DFT results

r2SCAN+rVV10 run on Si(111) with a single hydrogen atom chemisorbed on each first-layer silicon atom, etch step (*Si)SiH(OH)2 + HCl(g) → *SiH + SiHCl(OH)2(g) (HCl breaking the last Si-Si back bond), periodic slab with a lateral area of 1.15 nm² finished: Si-Cl distance at the transition state (a bond that the reaction forms) = 2.78 Å, Si-H distance at the transition state (a bond that the reaction forms) = 1.77 Å, chlorine–hydrogen separation in the transition state for the bond that breaks = 1.77 Å, scissile Si–Si bond length in the transition-state geometry = 2.66 Å, lower limit on the imaginary-mode frequency νi at the saddle point = 651 cm⁻¹